Simulation summary

r2SCAN run on NbTa₂CN₂ in P-6m2, on the lattice of NbW2CN2 finished: electronic density of states near the Fermi level (within about 0.2 eV) = 0.358 states/eV per atom